Simulation summary

Crystal, Space group, System, Theory, Remark, Result
MgIr4Zn2Ga, P4/mmm, -, LDA, -, mean density of states in a window of roughly ±0.2 eV centred on EF 0.605 states/eV per atom
Y4N3, I4/mmm, -, HSE06, -, mean density of states in a window of roughly ±0.2 eV centred on EF 0.246 states/eV per atom
Ta3ZrN4, P-6m2, -, SCAN, -, mean density of states in a window of roughly ±0.2 eV centred on EF 0.269 states/eV per atom
ordered Hf0.5Ti0.5Ni3, Cmmm, -, HISS, -, mean density of states in a window of roughly ±0.2 eV centred on EF 0.307 states/eV per atom
Pt3Ni2Au, P4/mmm, at 2.5 GPa, LDA, -, mean density of states in a window of roughly ±0.2 eV centred on EF 1.504 states/eV per atom; spin polarisation near the Fermi level -20.54 %; highest spin moment of any atom 0.476 Bohr magnetons
YGaH6, R-3m, -, SCAN+rVV10, -, mean density of states in a window of roughly ±0.2 eV centred on EF 0.072 states/eV per atom
SrNiAgGa, R3m, -, PBEsol, -, mean density of states in a window of roughly ±0.2 eV centred on EF 0.539 states/eV per atom; average band velocity magnitude at EF 5.853 10⁵ m/s
WSi, P213, on the lattice of CrSi, HSE12s, -, mean density of states in a window of roughly ±0.2 eV centred on EF 0.353 states/eV per atom
Y2C, Cmcm, -, AM05, -, mean density of states in a window of roughly ±0.2 eV centred on EF 0.944 states/eV per atom
CuSn2, Pnnm, on the lattice of AuSn2, WC, -, mean density of states in a window of roughly ±0.2 eV centred on EF 0.492 states/eV per atom
MoCu3, P63/mmc, -, r²SCAN, -, mean density of states in a window of roughly ±0.2 eV centred on EF 0.731 states/eV per atom
Sc2IrCu, Fm-3m, -, HSE06, -, mean density of states in a window of roughly ±0.2 eV centred on EF 0.428 states/eV per atom; average band velocity magnitude at EF 5.946 10⁵ m/s
Ge2W, I4/mmm, -, LDA, -, mean density of states in a window of roughly ±0.2 eV centred on EF 0.279 states/eV per atom; average band velocity magnitude at EF 4.714 10⁵ m/s
WRh2, Immm, -, PBEsol, -, mean density of states in a window of roughly ±0.2 eV centred on EF 0.977 states/eV per atom; average band velocity magnitude at EF 3.964 10⁵ m/s; arithmetic mean of the Voigt and Reuss shear moduli 143.2 GPa; Hill-averaged Young's modulus 372.9 GPa; VRH Poisson's ratio 0.302; polycrystalline longitudinal elastic wave velocity vl 5.755 km s⁻¹
Zr6NiGa2, P-62m, at 4 GPa, PBEsol, -, mean density of states in a window of roughly ±0.2 eV centred on EF 1.061 states/eV per atom
MgSc3Cu2, P4/mmm, on the lattice of MgSc3Ru2, PBEsol, -, "mean density of states in a window of roughly ±0.2 eV centred on EF 0.734 states/eV per atom; isotropically averaged Drude plasma energy 3.909 eV; in-plane Drude plasma frequency 4.197 eV; Drude plasma energy ħω_p along the c axis 3.258 eV; orientationally averaged ρλ figure of merit 13.55 10⁻¹⁶ Ω m²; bulk resistivity × MFP, basal plane 12.21 10⁻¹⁶ Ω m²"
Pt2InZn, Pmmm, -, SCAN, -, mean density of states in a window of roughly ±0.2 eV centred on EF 0.203 states/eV per atom
Ti3NiPd2Ge3, Amm2, +4.5% uniaxial strain along [100], r²SCAN+SOC, -, mean density of states in a window of roughly ±0.2 eV centred on EF 0.584 states/eV per atom; strain energy 13.79 meV atom⁻¹; uniaxial stress σ (positive in tension) 6.842 GPa
Ti2WAl3, R-3m, -, LDA, -, mean density of states in a window of roughly ±0.2 eV centred on EF 0.774 states/eV per atom
Fe2CoPt3, P2/m, -, LDA, -, mean density of states in a window of roughly ±0.2 eV centred on EF 0.936 states/eV per atom; spin polarisation near the Fermi level -46.29 %; highest spin moment of any atom 2.784 Bohr magnetons
RuPt7, Fm-3m, -, HSE06, -, mean density of states in a window of roughly ±0.2 eV centred on EF 1.315 states/eV per atom
Zr3N2, R-3m, at 4.5 GPa, r²SCAN+SOC, "doubtful: the average over energy may be far from the value at the Fermi level itself, and can even change the other way", mean density of states in a window of roughly ±0.2 eV centred on EF 0.423 states/eV per atom
NbF2Cl2, P2/c, at 4.5 GPa, rVV10, -, mean density of states in a window of roughly ±0.2 eV centred on EF 1.032 states/eV per atom
Pb2Hg2SeTe3, R-3m, -, HSE06, doubtful, mean density of states in a window of roughly ±0.2 eV centred on EF 0.169 states/eV per atom
PdCuSbO, P4/nmm, on the lattice of PdCuAsO, r²SCAN, -, mean density of states in a window of roughly ±0.2 eV centred on EF 0.406 states/eV per atom
ZrNb2Se4Te2, P3m1, -, rVV10, -, mean density of states in a window of roughly ±0.2 eV centred on EF 0.643 states/eV per atom; arithmetic mean of the Voigt and Reuss shear moduli 23.07 GPa; Hill-averaged Young's modulus 57.41 GPa; elastic stiffness coefficient c11 96.26 GPa; elastic stiffness coefficient c12 23.09 GPa; elastic stiffness coefficient c13 16.74 GPa
Ta3CuZn2, P4/mmm, -, r²SCAN, -, mean density of states in a window of roughly ±0.2 eV centred on EF 0.488 states/eV per atom
Ti2IrAl3, R-3m, -, TPSS, -, mean density of states in a window of roughly ±0.2 eV centred on EF 0.767 states/eV per atom
VCuAl, I4mm, on the lattice of TaCuAl, LDA, -, mean density of states in a window of roughly ±0.2 eV centred on EF 0.645 states/eV per atom; average band velocity magnitude at EF 2.984 10⁵ m/s
CSi3, P-6m2, "+2.25% biaxial strain in the (0001) plane, other dimensions held", PBEsol, -, mean density of states in a window of roughly ±0.2 eV centred on EF 0.178 states/eV per atom; strain energy 8.279 meV atom⁻¹; direction-averaged in-plane stress σip (positive for tension) 4.052 GPa
GaSb3As4, P-3m1, on the lattice of GaAl3As4, PBEsol, -, mean density of states in a window of roughly ±0.2 eV centred on EF 0.393 states/eV per atom
TiV6Ga, Amm2, -, HSE06, -, mean density of states in a window of roughly ±0.2 eV centred on EF 0.803 states/eV per atom